IBr (space group Cmcm) was studied in r²SCAN+rVV10, where its hole eff. mass (c direction) equals 0.59 m0, its mh* along b equals 2.6 m0 and its hole effective mass along the a axis equals 4.1 m0.

Mg24Zr5 (space group I-43m) was studied in r2SCAN, where its atomic volume equals 22 Å³/atom.

C9H12BIO5 (space group P-1) was studied in r²SCAN+rVV10, where its absolute value of the nuclear quadrupole coupling constant of iodine equals 1866 MHz and its highest I NQR frequency equals 557 MHz.

Within r²SCAN+rVV10, C8H6O2 (space group P2_1/c) is found to have an E_f of -0.2 eV/atom.

Within r2SCAN, Ca5Zn2Ga (space group I4/mcm) is found to have a Vzz(Ga) of 3.24 ×10²¹ V/m², a η of the EFG at Ga of 0.00, an absolute value of the nuclear quadrupole coupling constant of gallium of 13.4 MHz and a highest Ga NQR frequency of 6.71 MHz.

RbP4N7 (space group Pnma) was studied in r2SCAN, where its me*[001] equals 0.54 m0, its me*[100] equals 1.0 m0 and its electron effective mass along the b axis equals 1.6 m0.

Within r2SCAN, Na2MnSe2S (space group C2/m) is found to have a distance between the nearest manganese and sulfur atoms of 2.39 Å, a distance between the nearest manganese and selenium atoms of 2.52 Å, a distance between the nearest sodium and sulfur atoms of 2.75 Å and a distance between the nearest sodium and selenium atoms of 2.84 Å.

ErPaV2O8 (space group I-4) was studied in r2SCAN, where its abs(ms) on V (SOC, no 4f moments) equals 0.70 Bohr magnetons and its total spin moment without the 4f contribution (with SOC) equals 1.99 μB per formula unit.

Within HSE06, Ca6MnP5 (space group P6_3/mcm) is found to have a calculated band gap in one spin channel of 1.11 eV.

Within r²SCAN+U, NiP2O7 (space group R-3) is found to have an elastic constant C15 of 1.7 GPa.

Within r²SCAN shifted to the HSE06 gap+SOC, Zn4TeSe3 (space group R3m) is found to have a calculated absorption onset energy minus bandgap of 0.74 eV, a direct optical absorption onset E_onset at 10 μm⁻¹ of 3.60 eV, a coefficient of direct absorption for 589 nm light of 1.9 per μm and an ideal solar conversion efficiency of a 0.5 micron thick PV cell without phonon-assisted absorption of 16.3 %.

Ca4ZnTa3N8 (space group R-3m) was studied in r2SCAN, where its N(EF) equals 0.14 per eV per atom.

InBrCl2 (space group P-1) was studied in r²SCAN+rVV10 shifted to the HSE06 gap, where its RI at 589 nm (vibration direction 45° from a) equals 1.90, its principal refractive index at 589 nm (45° from b) equals 1.95 and its refractive index (589 nm, 49° from c) equals 1.96.

Zr4PtSi (space group P4/mcc) was studied in r2SCAN, where its average Bader volume of Zr equals 18.3 Å³, its average Bader volume of Pt equals 24.2 Å³ and its average Bader volume of Si equals 22.3 Å³.

C8H4Cl2S8 (space group C2/m) was studied in r²SCAN+rVV10, where its N(EF) equals 0.075 per eV per atom.

Within r2SCAN, Ho2NiGe6 (space group Amm2) (remark: 4f levels left out) is found to have a calculated energy gap of 0.0 eV.

Within r²SCAN+rVV10, BaP15 (space group P-1) is found to have a plasma frequency of 1.19 eV, a root-mean-square Fermi velocity of 1.97 ×10⁵ m/s, a ρλ of 76.7 ×10⁻¹⁶ Ω m², a minimum plasma frequency of 0.94 eV, a largest principal plasma frequency of 1.43 eV and a resistivity scaling figure of merit ρλ for the best axis of 55.5 ×10⁻¹⁶ Ω m².

Within r²SCAN shifted to the HSE06 gap, LiAgC2 (space group P-6m2) is found to have an ordinary-ray index of refraction at a wavelength of 589 nm of 2.04 and a refractive index at 589 nm for light polarized along c of 2.43.

Cu3NbTe3S (space group R3m) was studied in r²SCAN+rVV10, where its distance between the nearest niobium and sulfur atoms equals 2.32 Å, its distance between the nearest copper and sulfur atoms equals 2.33 Å and its distance between the nearest copper and tellurium atoms equals 2.59 Å.

Within r2SCAN, SrRh2Ga3 (space group Cmcm) is found to have a Fermi-level DOS projected onto Sr 4d orbitals (per eV per Sr atom) of 0.37, a Fermi-level DOS projected onto Rh 4d orbitals (per eV per Rh atom) of 0.38, a Fermi-level DOS projected onto Ga 4s orbitals (per eV per Ga atom) of 0.030 and a Fermi-level DOS projected onto Ga 4p orbitals (per eV per Ga atom) of 0.27.

Within r²SCAN+rVV10, C14H18HgI2N2 (space group P-1) is found to have a hull distance of 145 meV/atom, a cohesive energy of 4.51 eV/atom, a mass per unit volume of 2.57 g cm⁻³ and a formation energy with SOC of -0.103 eV/atom.

PbSiTe3 (space group C2/m) was studied in r²SCAN+rVV10, where its n(Pb 6s) per atom summed over filled states equals 1.9, its Pb 6s-band center vs. VBM (occupied states) equals -7.61 eV, its n(Pb 6p) per atom summed over filled states equals 1.8, its n(Si 3p) per atom summed over filled states equals 2.5, its n(Te 5s) per atom summed over filled states equals 1.8 and its Te 5s-band center vs. VBM (occupied states) equals -10.59 eV.

Within r2SCAN, La2Ni2Ga3Sn (space group Cmmm) is found to have a bandwidth of hyperbolic dispersion of 0.00 eV and an average imaginary part of the interband relative permittivity (800–2500 nm) of 27.

Ca4Al5 (space group P6_3/mmc) was studied in r2SCAN, where its dNN(Al–Al) equals 2.73 Å and its distance between the nearest calcium and aluminum atoms equals 3.12 Å.